When a thin film exposing the (001) face of Ta2W (about 10 Å thick, with V for the outermost Ta) is calculated with HSE, the calculated band gap is 0.00 eV.
When Ga4Se3S in C2/m is calculated with rVV10, the volume is 24.9 Å³/atom.
We ran HSE on Sc2InN in Cmcm, orthorhombic and found that its density of states within about 0.4 eV of the Fermi level is 0.448 states/eV per atom.
We ran MACE-MPA-0 (machine-learned potential) on LaYAgZn in F-43m and found that its shear modulus (Hill average) is 20.48 GPa, its Young's modulus (Hill average) is 54.24 GPa, its elastic constant C11 is 70.13 GPa, its elastic constant C12 is 42.01 GPa, its elastic constant C44 is 26.36 GPa and its Poisson's ratio (Hill average) is 0.324.
When SrPdIn4 (100) in P21/m, monoclinic (4.4 Å film) is calculated with HSE (remark: doubtful: it includes the strain energy of another functional's geometry), the surface energy is 0.78 J/m2.
When NaLi2AgIn2Ga2S8 in C2, monoclinic is calculated with optB88-vdW, the formation energy is -1.00 eV/atom.
We ran HSE on a Cr substitutional on Si (site 2 of 2) in two-layer pseudowollastonite (CaSiO3) (1 in 6) and found that its substitution energy is 3.65 eV.
When In3Ga2AlAs6 in Pm, monoclinic is calculated with HSE, the calculated widest gap near the Fermi level is 0.655 eV and the calculated gap between filled and empty levels is 0.655 eV.
We ran HSE12s on the (100) surface of LaPtPdAl2 in P4/nmm (4.4 Å film) and found that its work function is 2.94 eV.
We ran r²SCAN on CoNiCu6 in P3m1, trigonal and found that its lattice constant a is 2.500 Å, its lattice constant c is 16.64 Å, its density is 9.202 g/cm³, its mean distance to the nearest neighbour is 2.499 Å and its shortest distance between two atoms is 2.497 Å.
When CoAl6Ge2 in P-62m, hexagonal is calculated with r²SCAN, the volume is 15.8 Å³/atom.
When Se in C2221, orthorhombic is calculated with HSE06+D3(BJ), the hole mass (harmonic mean over directions) is 0.842 m_e. In the lab, Se (trigonal, P3121) shows a hole mass of 1.4 m_e (density-of-states).